Q: What does r2SCAN ΔSCF on r2SCAN+rVV10 geometries give for a surface Ti atom (bonded to H and 8 Si, and to C and Zn of the adsorbate; 0.1 Å above the adsorbate-free surface's top heavy atom; one of 2 alike) beside intact adsorbed ZnEt2 on bare TiSi2 (001) substrate (C54 phase) (surface coverage 0.64 nm⁻²) (remark: its lab check passed, but had no case like this; the thin slab distorts; the surface is metastable, as it has a lower form)?
A: The ΔBE(Ti 2p3/2) vs. the substrate peak is 0.73 eV, the initial-state term of ΔE_B(Ti 2p3/2) relative to the substrate line is 1.11 eV and the core-hole screening contribution to the Ti 2p3/2 BE shift relative to the substrate signal is -0.38 eV.